HSE06@PBE gives an isolated sheet of GeS (in-plane strain: +2.4%, biaxial) a conduction band minimum below the vacuum level of 3.06 eV.
PBE predicts that an isolated sheet of Si<sub>4</sub>N<sub>4</sub>Cl<sub>3</sub>Br (remark: doubtful) has a conduction band minimum below the vacuum level of 3.54 eV.